- hexagonal La$_2$AuAgSi$_2$ (P$\bar{6}$m2, #187): SevenNet-0 (machine-learned potential) V/N 24 Å³ per atom